{"compound": "HfZrO4", "space_group": "Pc", "system": "Ta on Hf's site next to interstitial H, polar orthorhombic phase, Hf and Zr in alternate (001) planes, charge -2, C1 symmetry, local vibrational mode: the 2nd highest of 3", "method": "r2SCAN meta-GGA", "harmonic vibrational frequency [cm-1]": 1347, "ω_harm (defect H → D) [cm-1]": 976}
{"compound": "β-Ga2O3", "system": "P-on-Ga substitution (P_Ga), charge +2, at a 4-fold site of Ga, Cs symmetry, local vibrational mode: the 2nd highest of 4", "method": "r2SCAN meta-GGA", "remark": "its lab check passed, but had no case like this", "harmonic vibrational frequency [cm-1]": 966}
{"compound": "amorphous SiO2 slab bearing 4.1 OH per square nanometer of surface", "system": "band of the Si-O stretch of OH bonded to Si (mixed with the motion of the slab's own bonds; the lower in wavenumber of 2 such; one mode per cell) at the reacting site before the step O-H* + Si(nPr)Cl3 → O-Si(nPr)Cl2* + HCl, 1.5 nm² cell", "method": "r2SCAN+rVV10", "remark": "such values missed their lab check in r2SCAN+rVV10; one small patch, and a learned potential made the glass; less sure, as it couples to atoms that were held", "harmonic frequency [cm-1]": 924, "harmonic frequency with H replaced by D [cm-1]": 907}
{"compound": "rutile TiO2", "space_group": "P42/mnm", "system": "vacancy of O next to interstitial H, charge +1, C2v symmetry, local vibrational mode: the 2nd highest of 2", "method": "RPBE at r2SCAN's lattice", "remark": "the perfect host has unstable modes in r2SCAN; the H fills the vacancy", "harmonic vibrational frequency (78-site supercell, single k-point) [cm-1]": 982}
{"compound": "gaseous SiHFI⁻", "system": "singlet, anion of: fluoroiodosilyl radical", "method": "ωB97X-D3(BJ)", "harmonic frequency 1 of 6 (lowest to highest) [cm-1]": 153, "harmonic frequency 2 of 6 (lowest to highest) [cm-1]": 280, "harmonic frequency 3 of 6 (lowest to highest) [cm-1]": 681, "harmonic frequency 4 of 6 (lowest to highest) [cm-1]": 716, "harmonic frequency 5 of 6 (lowest to highest) [cm-1]": 833, "harmonic frequency 6 of 6 (lowest to highest) [cm-1]": 1927}
{"compound": "β-Si3N4", "space_group": "P6_3/m", "system": "complex formed by H at an interstitial site and a Si vacancy (H_i–V_Si), charge -3, Cs symmetry, local vibrational mode: the highest of 2 found about its light atoms, mainly a stretch of N-H", "method": "RPBE at r2SCAN's lattice", "harmonic vibrational frequency [cm-1]": 3201}
{"compound": "bare (-111) surface of monoclinic HfO2", "system": "band of the rock of CH3 bonded to Si (mixed with the antisymmetric Si-C stretch of CH3 bonded to Si; the 3rd highest in wavenumber of 3 such; 3 modes per cell) at the reacting site after the step SiMe3(NMe2) → SiMe3* + NMe2*, 1.3 nm² cell", "method": "rev-vdW-DF2", "remark": "such values missed their lab check in r2SCAN+rVV10; the product may have lower forms", "intensity-weighted harmonic frequency ΣI_iω_i/ΣI_i [cm-1]": 662}
{"compound": "(001)-oriented silicon (2×1 surface, bare apart from the active site)", "system": "band of the bend of GeH bonded to three Si (2 modes per cell) at the reacting site before the step Cl* + H* → HCl(g) (at neighbouring atoms of two dimers in one row (Ge-Cl and Ge-H)), 2.4 nm² cell", "method": "r2SCAN+rVV10", "intensity-weighted harmonic frequency ΣI_iω_i/ΣI_i [cm-1]": 555, "harmonic frequency with H replaced by D [cm-1]": 395}
{"compound": "hydroxylated α-Al2O3(0001), with 15.3 bridging OH per nm²", "system": "band of the O-H stretch of OH bonded to two Al and Hf (one mode per cell) at the reacting site after the step O-H* + Hf(OMe)4 → O-Hf(OMe)3* + MeOH, 1.4 nm² cell", "method": "DFT (PBEsol)", "remark": "such values missed their lab check in r2SCAN+rVV10; the product may have lower forms", "harmonic frequency [cm-1]": 3582}
{"compound": "4H-SiC", "space_group": "P6_3mc", "system": "complex formed by H at an interstitial site and a Be-on-Si substitution (H_i–Be_Si), 4H polytype, charge -1, nearly C3v symmetry, local vibrational mode: the 3rd highest of 4, in a phonon gap", "method": "HSE06 at r2SCAN's lattice", "remark": "its lab check passed, but had no case like this", "harmonic vibrational frequency [cm-1]": 680}
{"compound": "Ge(100)-2×1 saturated with one OH and one H per dimer (OH groups aligned on one side of the row)", "system": "band of the torsion of OH bonded to Ge (one mode per cell) at the reacting site after the step O-H* + HfCl4 → O-HfCl3* + HCl, 1.3 nm² cell", "method": "r2SCAN+rVV10", "remark": "the product may have lower forms", "harmonic frequency [cm-1]": 376, "harmonic frequency with H replaced by D [cm-1]": 273}
{"compound": "wurtzite GaN", "system": "complex formed by a Sn-on-Ga substitution and a Li-on-Ga substitution (Sn_Ga–Li_Ga), charge 0, C1 symmetry, local vibrational mode: the highest of 5, mostly of atoms other than the defect's Li, in a phonon gap", "method": "r2SCAN meta-GGA", "remark": "its lab check passed, but had no case like this", "harmonic vibrational frequency [cm-1]": 503}
{"compound": "monoclinic InGaZnO4", "space_group": "P2/m", "system": "H at an interstitial site (H_i), Ga and Zn ordered in rows, charge +1, C1 but nearly Cs symmetry, local vibrational mode: the 2nd highest of 3, a bend or wag of H across its bond to O", "method": "PBEsol at r2SCAN's lattice", "harmonic vibrational frequency [cm-1]": 843}
{"compound": "zinc-blende SiGe", "space_group": "F-43m", "system": "interstitial Si, an ordered alloy, charge 0, C1 symmetry, local vibrational mode: the 3rd highest of 4, in a phonon gap", "method": "HSE06 at r2SCAN's lattice", "remark": "its lab check passed, but had no case like this", "harmonic vibrational frequency (64-site supercell, single k-point) [cm-1]": 313}
{"compound": "gaseous ZnF2⁻", "system": "doublet, anion of: zinc difluoride", "method": "ωB97X-D3(BJ)", "harmonic frequency 1 of 3 (lowest to highest) [cm-1]": 145, "harmonic frequency 2 of 3 (lowest to highest) [cm-1]": 458, "harmonic frequency 3 of 3 (lowest to highest) [cm-1]": 486}
{"compound": "ZrO2(-111) (monoclinic, hydroxylated, 4.5 bridging OH/nm²)", "system": "band of the O-H stretch of OH bonded to two Zr (6 modes per cell), 1.3 nm² cell", "method": "DFT (PBEsol)", "remark": "such values missed their lab check in r2SCAN+rVV10", "intensity-weighted harmonic frequency ΣI_iω_i/ΣI_i [cm-1]": 3652}
{"compound": "AlN(10-10) surface with each top-layer Al capped by one OH and each top-layer N by one H", "system": "band of the N-H stretch of weakly hydrogen-bonded NH bonded to three Al (6 modes per cell), 0.9 nm² cell", "method": "r2SCAN+rVV10", "intensity-weighted harmonic frequency ΣI_iω_i/ΣI_i [cm-1]": 3337, "harmonic frequency with H replaced by D [cm-1]": 2437}
{"compound": "gaseous RuOCl2⁺", "system": "doublet, cation of: dichlorooxoruthenium", "method": "ωB97X-D3(BJ)", "harmonic frequency 1 of 6 (lowest to highest) [cm-1]": 100, "harmonic frequency 2 of 6 (lowest to highest) [cm-1]": 123, "harmonic frequency 3 of 6 (lowest to highest) [cm-1]": 221, "harmonic frequency 4 of 6 (lowest to highest) [cm-1]": 476, "harmonic frequency 5 of 6 (lowest to highest) [cm-1]": 519, "harmonic frequency 6 of 6 (lowest to highest) [cm-1]": 1163}
{"compound": "tetragonal HfSiO4", "space_group": "I4_1/amd", "system": "complex formed by H at an interstitial site and a Ti-on-Hf substitution (H_i–Ti_Hf), charge +1, C1 symmetry, local vibrational mode: the 4th highest of 4, in a phonon gap", "method": "r2SCAN meta-GGA", "remark": "its lab check passed, but had no case like this", "harmonic vibrational frequency [cm-1]": 741}
{"compound": "bare ruthenium (0001) substrate", "system": "band of the rock of CH3 bonded to N (the 2nd highest in wavenumber of 3 such; one mode per cell) at the reacting site before the step NMe2* + H* → HNMe2 (earlier: HNMe2 dissociates at a bond to H), 1.0 nm² cell", "method": "rev-vdW-DF2", "remark": "such values missed their lab check in r2SCAN+rVV10", "harmonic frequency [cm-1]": 1082}
{"compound": "gaseous SnHCl⁺", "system": "doublet, rearranged, cation of: chlorohydridotin", "method": "ωB97X-D3(BJ)", "harmonic frequency 1 of 3 (lowest to highest) [cm-1]": 188, "harmonic frequency 2 of 3 (lowest to highest) [cm-1]": 462, "harmonic frequency 3 of 3 (lowest to highest) [cm-1]": 2919}
{"compound": "gaseous AsHCl2⁺", "system": "doublet, cation of: dichloroarsine", "method": "ωB97X-D3(BJ)", "harmonic frequency 1 of 6 (lowest to highest) [cm-1]": 164, "harmonic frequency 2 of 6 (lowest to highest) [cm-1]": 486, "harmonic frequency 3 of 6 (lowest to highest) [cm-1]": 518, "harmonic frequency 4 of 6 (lowest to highest) [cm-1]": 606, "harmonic frequency 5 of 6 (lowest to highest) [cm-1]": 735, "harmonic frequency 6 of 6 (lowest to highest) [cm-1]": 2231}
{"compound": "gaseous IO2", "system": "name: iodine dioxide", "method": "ωB97X-D3(BJ)", "harmonic frequency 1 of 3 (lowest to highest) [cm-1]": 289, "harmonic frequency 2 of 3 (lowest to highest) [cm-1]": 869, "harmonic frequency 3 of 3 (lowest to highest) [cm-1]": 889}
{"compound": "hydroxylated bixbyite In2O3(111) surface with 3.4 bridging OH/nm²", "system": "band of the O-H stretch of weakly hydrogen-bonded OH bonded to three In (the lower in wavenumber of 2 such; one mode per cell) at the reacting site after the step O-H* + HfCl4 → O-HfCl3* + HCl, 1.8 nm² cell", "method": "rev-vdW-DF2", "remark": "such values missed their lab check in r2SCAN+rVV10; noisy force constants; the product may have lower forms", "harmonic frequency [cm-1]": 3395}